The Ti_In–Zn_In center in c-In2O3 (charge +1, spin 1/2, on the In site with 6 O at a mean 2.19 Å and the In site with 6 O at a mean 2.19 Å, about C1 symmetry, nucleus: In with 6 O at 2.15 to 2.19 Å, 2.16 Å from the atom with the most spin) was studied in HSE06 (remark: a lower, rearranged state exists), where its C_Q(¹¹⁵In) equals -97.5 MHz, its asymmetry parameter η equals 0.17, its Voronoi atomic spin population ρ equals -0.009 electrons, its s-orbital spin population in the atom's PAW sphere equals -0.005 electrons, its p-orbital spin population in the atom's PAW sphere equals -0.007 electrons and its d-orbital spin population in the atom's PAW sphere equals -0.001 electrons.